When the N_O substitutional defect in an Mo(110)/amorphous Al2O3/Mo(110) metal-insulator-metal stack (1.1 Å from the outermost atomic plane of the electrode at interface 1, coordinated by 1 Al and 3 Mo, 8.9×10¹³ cm⁻²) is calculated with HSE (remark: one site in one model; not checked against measurements), the E_form (EF = electrode Fermi level, μ referenced to molecular N2 and O2) is 2.51 eV. We ran r²SCAN on the N_O substitutional defect in the TiN(111)/m-HfO2(001)/TiN(111) heterostructure (1.1 Å from the outermost atomic plane of the electrode at interface 1, coordinated by 2 Hf and 1 Ti, 6.3×10¹³ cm⁻²) (remark: one site in one model; the defect moves or rebonds away from this site; not checked against measurements) and found that its E_form (EF = electrode Fermi level, μ referenced to molecular N2 and O2) is 2.83 eV. When Al on Ti's site in a stack of amorphous Al2O3 between TiN(001) electrodes (in the electrode's outer plane at interface 1, at a site bonded to 5 N + 1 O, 8.6×10¹³ per cm²) is calculated with r²SCAN (remark: one site in one model; not checked against measurements), the E_f(EF = electrode Fermi level) vs. fcc Al and hcp Ti is 1.45 eV. We ran r²SCAN on a V_O defect in the Ti3AlC(001)–m-HfO2(001)–Ti3AlC(001) sandwich (within the monoclinic HfO2 layer, d = 7.5 Å from the electrode's outermost plane, interface 2, 3 Hf neighbours, 7.5×10¹³ cm^-2) (remark: one site in one model; not checked against measurements) and found that its defect formation energy for electrons exchanged with the electrode Fermi level, with respect to O2 molecules is 6.83 eV, its scavenging energy for moving this site's O to an interstitial site inside the electrode (negative = favourable) is 2.66 eV, its oxygen scavenging energy of this site, with the O filling an existing C vacancy of the electrode (negative = favorable) is 1.20 eV and its energy to move O from this site to the nearer interface (negative if favorable) is 1.43 eV. We ran r²SCAN on H_i in an a-SiO2 stack between TaN(001) electrodes with 4.0 O/nm² in excess (8.2 Å from the electrode's outermost atomic layer at interface 1, in the amorphous SiO2, 8.0×10¹³ cm⁻²) (remark: one site in one model; includes a wider rearrangement of the stack; only one void was searched; not checked against measurements) and found that its defect formation energy for electrons exchanged with the electrode Fermi level, with respect to H2 molecules is -1.85 eV. When an O vacancy in a stack of monoclinic HfO2(010) between W(110) electrodes with 5.6 more O per nm² (7.3 Å from the electrode's outer plane at interface 2, in the monoclinic HfO2, at a site bonded to 3 Hf, 9.4×10¹³ per cm²) is calculated with HSE (remark: one site in one model; not checked against measurements), the defect formation energy for electrons exchanged with the electrode Fermi level, with respect to O2 molecules is 6.42 eV, the scavenging energy for moving this site's O to an interstitial site inside the electrode (negative = favourable) is 6.98 eV and the energy to move O from this site to the nearer interface (negative if favorable) is 2.76 eV. When F_O in the TiN(001)–m-ZrO2(010)–TiN(001) capacitor stack with 5.5 surplus O per nm² (2.0 Å from the outermost atomic plane of the electrode at interface 1, coordinated by 1 Ti and 2 Zr, 9.2×10¹³ cm⁻²) is calculated with HSE (remark: one site in one model; not checked against measurements), the E_form (EF = electrode Fermi level, μ referenced to molecular F2 and O2) is -0.80 eV. We ran GGA-PBEsol on O vacancy in amorphous HfO2 stack with Pt(111) electrodes (in a-HfO2, 3.5 Å from the outermost atomic plane of the electrode at interface 1, coordinated by 3 Hf, 9.9×10¹³ cm⁻²) (remark: one site in one model; includes another atom's leaving its site; not checked against measurements) and found that its defect formation energy for electrons exchanged with the electrode Fermi level, with respect to O2 molecules is 1.75 eV and its scavenging energy for moving this site's O to an interstitial site inside the electrode (negative = favourable) is 2.88 eV.